Simulation summary

1. Ga2AlSb3 (Cm, #8), neutral vacant Sb site (VSb) (next to 2 Al and 2 Ga), 30-atom simulation cell, with respect to the elemental phases: PET-MAD-S 1.6 (machine-learned potential) formation energy 3.56 eV
2. 2H-MoS2, neutral Li interstitial (Li_i), 24-atom supercell, S-rich conditions: LDA (remark: doubtful: it includes the strain energy of another functional's geometry) formation energy -0.84 eV
3. Cu6SeS5 (P3m1, #156), neutral vacant S site (VS) (site 1 of 5), 36-atom simulation cell, with respect to the elemental phases: MACE-MPA-0 (machine-learned potential) formation energy 1.29 eV
4. Ga4TeSeS2, neutral vacant S site (VS) (site 1 of 2) in a sheet, 32-atom simulation cell, with respect to the elemental phases: PBEsol formation energy 3.18 eV
5. MgSc (R-3m, #166), neutral Mg self-interstitial (Mg_i), 32-atom supercell, Sc-rich conditions: PBE (remark: doubtful: it includes the strain energy of another functional's geometry) formation energy 1.95 eV
6. CaPdPb (P-62m), neutral Pd vacancy (next to 3 Ca and 6 Pb), 27-atom cell, from the pure elements: PBEsol formation energy 1.24 eV
7. GaAlNAs (P3m1, #156), neutral H interstitial (H_i), 36-atom simulation cell, with respect to the elemental phases: r2SCAN+SOC (remark: doubtful: it includes the strain energy of another functional's geometry) formation energy -0.27 eV
8. Pb2SnSe3 (P-3m1, #164), neutral vacant Pb site (VPb), 24-atom simulation cell, with respect to the elemental phases: LDA (remark: doubtful: it includes the strain energy of another functional's geometry) formation energy 1.63 eV
9. Li15Si4 (I-43d, #220), neutral Si self-interstitial (Si_i), 38-atom supercell, Li-rich conditions: PBE formation energy 1.35 eV
10. GeSiCSn (P3m1, #156), neutral Sn self-interstitial (Sn_i), 36-atom simulation cell, with respect to the elemental phases: PBE+D3(BJ) (remark: doubtful: it includes the strain energy of another functional's geometry) formation energy 4.44 eV
11. In3As2Sb (P3m1, #156), neutral In antisite on the As site (InAs) (site 1 of 2), 24-atom simulation cell, with respect to the elemental phases: r2SCAN (remark: doubtful) formation energy 1.87 eV
12. 2H-SiC, neutral Li interstitial (Li_i), -0.75% biaxial (0001) strain, 48-atom supercell, Si-rich conditions: PBEsol (remark: doubtful: it includes the strain energy of another functional's geometry) formation energy 3.09 eV
13. sphalerite (ZnS), neutral H interstitial (H_i), 32-atom supercell, Zn-rich conditions: PBE formation energy 2.40 eV
14. TaNbP2 (Cm, #8), neutral vacant P site (VP) (site 4 of 6), 36-atom simulation cell, with respect to the elemental phases: PET-OMAD-S (machine-learned potential) formation energy 4.29 eV
15. TiTaNbC3 (I4mm, #107), neutral vacant Ti site (VTi), 30-atom simulation cell, with respect to the elemental phases: r2SCAN formation energy 5.85 eV
16. TaNbC2 (Pmm2, #25), neutral Nb antisite on the Ta site (NbTa), 32-atom simulation cell, with respect to the elemental phases: PBE (remark: doubtful: it includes the strain energy of another functional's geometry) formation energy 0.09 eV
17. Si2CGe (Cm), neutral Si-on-C antisite (site 3 of 3), 24-atom cell, from the pure elements: PET-OMat-S (machine-learned potential) formation energy 0.29 eV
18. GaInAsSb (R3m, #160), neutral Ga self-interstitial (Ga_i), 28-atom simulation cell, with respect to the elemental phases: MACE-MPA-0 (machine-learned potential) formation energy 1.33 eV
19. cubic Laves phase HfZn2, neutral vacant Zn site (VZn), 24-atom supercell, Hf-rich conditions: PET-MAD-S 1.6 (machine-learned potential) formation energy 1.52 eV
20. Al2S3 (R-3c, #167), neutral S antisite on the Al site (SAl), 30-atom supercell, S-rich conditions: LDA (remark: doubtful: it includes the strain energy of another functional's geometry) formation energy 1.78 eV
21. Ga2PAs (Cm), neutral P vacancy, under -0.75% of biaxial strain in the (11-20) plane ({110} on the underlying cubic axes), 36-atom cell, from the pure elements: r2SCAN+rVV10 (remark: doubtful: it includes the strain energy of another functional's geometry) formation energy 3.74 eV
22. CoPd (R-3m, #166), neutral vacant Co site (VCo), 32-atom supercell, Pd-rich conditions: PBEsol formation energy 1.55 eV
23. NbWS3Se (P3m1, #156), neutral vacant S site (VS) (site 3 of 3), 24-atom simulation cell, with respect to the elemental phases: rev-vdW-DF2 formation energy 3.74 eV
24. AgCuIn2S4 (I-4, #82), neutral vacant In site (VIn) (site 1 of 2), 32-atom simulation cell, with respect to the elemental phases: RPBE+D3 (remark: doubtful: it includes the strain energy of another functional's geometry) formation energy 3.57 eV
25. Mg5ZnO6 (P-6m2, #187), neutral vacant O site (VO) (site 4 of 4), 36-atom simulation cell, with respect to the elemental phases: SevenNet-0 (machine-learned potential) formation energy 4.86 eV
26. Ge2Si (C2/m), neutral Ge vacancy (next to 3 Ge and 1 Si), under +0.5% of biaxial strain in the (001) plane ({311} on the underlying cubic axes), 36-atom cell, Ge-rich: PET-OMat-S (machine-learned potential) formation energy 2.73 eV
27. LaYAl2O6 (R32, #155), neutral vacant La site (VLa), 40-atom simulation cell, with respect to the elemental phases: MACE-MPA-0+D3(BJ) (machine-learned potential) formation energy 12.75 eV
28. WMoC (P3m1), neutral W interstitial, 27-atom cell, from the pure elements: PBE (remark: doubtful: it includes the strain energy of another functional's geometry) formation energy 7.62 eV
29. Sc2AlN3 (P-3m1, #164), neutral vacant Al site (VAl), 24-atom simulation cell, with respect to the elemental phases: LDA (remark: doubtful: it includes the strain energy of another functional's geometry) formation energy 8.39 eV
30. Li2SnN2 (P-3m1, #164), neutral vacant Li site (VLi), 45-atom simulation cell, with respect to the elemental phases: PBEsol formation energy 2.35 eV
31. Si7Ge (Cm, #8), neutral vacant Ge site (VGe), 32-atom supercell, Ge-rich conditions: AM05 (remark: doubtful: it includes the strain energy of another functional's geometry) formation energy 2.66 eV
32. WMoSe3Te (P3m1, #156), neutral vacant Se site (VSe) (site 1 of 3), 24-atom simulation cell, with respect to the elemental phases: vdW-DF2 (remark: doubtful: it includes the strain energy of another functional's geometry) formation energy 2.19 eV